Formula  Space group  System  Method  Result
orthorhombic In2AlAsSb2  Imm2, no. 44  (001) in-plane biaxial strain of -4.5%  PBE  lowest optical phonon at the zone centre (negative if imaginary) 32.74 cm⁻¹
hexagonal V4C2AsCl  P-6m2, no. 187  -  SevenNet-0 (machine-learned potential)  lowest optical phonon at the zone centre (negative if imaginary) -59.80 cm⁻¹
SrPtAs  P63/mmc  -3.6% uniaxial strain along [1-100]  PBE  lowest optical phonon at the zone centre (negative if imaginary) 45.53 cm⁻¹
rhombohedral InSbSe2Te  R3m, no. 160  (0001) in-plane biaxial strain of +2%  MACE-MPA-0+D3(BJ) (machine-learned potential)  lowest optical phonon at the zone centre (negative if imaginary) 40.89 cm⁻¹
wurtzite InN  P63mc  -  revPBE  lowest optical phonon at the zone centre (negative if imaginary) 78.72 cm⁻¹
TlInS2-II  -  applied [0001]–[11-20] shear of +4.5%  MACE-MPA-0 (machine-learned potential)  lowest optical phonon at the zone centre (negative if imaginary) 19.40 cm⁻¹
Y2LuScO6  P-6m2  -  SevenNet-l3i5 (machine-learned potential)  lowest optical phonon at the zone centre (negative if imaginary) 71.35 cm⁻¹
SnZn4SSe4  C2/m  -  PET-OMat-S (machine-learned potential)  lowest optical phonon at the zone centre (negative if imaginary) -64.59 cm⁻¹
Al3P2As  Pmm2  +3.6% shear strain between [001] and [100]  PET-MAD-S 1.6 (machine-learned potential)  lowest optical phonon at the zone centre (negative if imaginary) 76.94 cm⁻¹
half-Heusler LaPtBi  F-43m  -  PBE  lowest optical phonon at the zone centre (negative if imaginary) 80.41 cm⁻¹
tetragonal LaOI  P4/nmm, no. 129  -  PBE+D3(BJ)  lowest optical phonon at the zone centre (negative if imaginary) 64.73 cm⁻¹; mean electronic relative permittivity 5.037; long-wavelength refractive index (mean over directions) 2.244; birefringence (extraordinary less ordinary index) -0.131
tetragonal ordered GaP0.5Sb0.5  P-4m2, no. 115  -  PBE+D3(BJ)  lowest optical phonon at the zone centre (negative if imaginary) 65.61 cm⁻¹